DFT-PBEsol predicts that ZnCu2Ag2 (R-3m, no. 166) has a density of states within about 0.2 eV of the Fermi level of 0.278 states/eV per atom.